First-principles data

compound & space group & method & remark & energy of mixing ΔE$_{mix}$ (reference states: Sb$_2$SeTe$_2$ and Bi$_2$SeTe$_2$, both in space group R-3m) [meV per atom] \\
\hline
BiSb3Se2Te4 & Pm & TM & doubtful: it includes the strain energy of another functional's geometry & 2.402 \\